Simulation summary

ionization equilibrium [Ru(C3H2O4)(H2O)4] + H2O ⇌ H⁺ + [Ru(C3H2O4)(OH)(H2O)4]⁻ in water, ligand, in any protonation state: malonate | ωB97M-V/SMD//B3LYP-D4 with 12 explicit outer waters (remark: this method missed its lab check; the method's mean absolute error on like measurements is 1.6 log units) | pKa (25 °C): 13.6 | standard Gibbs free energy change for the reaction at 25 °C: 77.7 kJ mol⁻¹
acid dissociation [Ru(CH3N5)2(OH)2(H2O)2]⁺ ⇌ [Ru(CH2N5)(CH3N5)(OH)2(H2O)2] + H⁺ in water, ligand, in any protonation state: 5-aminotetrazolate | ωB97M-V/C-PCM//B3LYP-D4 with no outer waters and a literature proton hydration energy (remark: the same calculation in ωB97M-V/SMD missed its lab check) | pKa (25 °C): 4.6